Computed values

1. ZnGaInO4 (P2/m), tin–vacancy defect pair (Sn_Ga–V_O), cations ordered, O site, first shell of 1 Ga + 3 In with mean distance 2.15 Å, m_tot = 0 μB at q = +3 and 1 μB at q = +2, metastable (not lowest-energy) state at q = +2: HISS (remark: one charge is never the lowest (negative U); the pair isn't bound at some charges; such barriers missed their lab check, and real ones can be far lower) classical activation energy for hole capture at charge +2, from the CC diagram 0.08 eV